First-principles data

According to PBEsol on r²SCAN+rVV10 geometries, perovskite SrTiO3 with 1 Sc substituting for Ti and 1 H interstitial per 4 formula units (most favorable arrangement found, cell and ions relaxed, space group P1, referred to pseudo-cubic axes a ≤ b ≤ c) (remark: not checked against measurements) has a mean Born effective charge of Sc along a of 5.14 e, a mean Born effective charge of Sc along b of 3.90 e, a mean Born effective charge of Sc along c of 5.16 e, a mean Born effective charge of O along a of -3.05 e, a mean Born effective charge of O along b of -2.73 e and a mean Born effective charge of O along c of -2.76 e.

At the PBEsol on r²SCAN+rVV10 geometries level, a CaTiO3-based perovskite alloy with 1 Sc on the Ti sublattice and 1 F on the O sublattice per 8 formula units (most favorable arrangement found, cell and ions relaxed, space group P1, referred to pseudo-cubic axes a ≤ b ≤ c) (remark: not checked against measurements) shows a mean Born effective charge of Sc along a of 5.19 e, a mean Born effective charge of Sc along b of 5.22 e, a mean Born effective charge of Sc along c of 3.83 e, a mean Born effective charge of O along a of -3.02 e, a mean Born effective charge of O along b of -3.02 e and a mean Born effective charge of O along c of -2.86 e.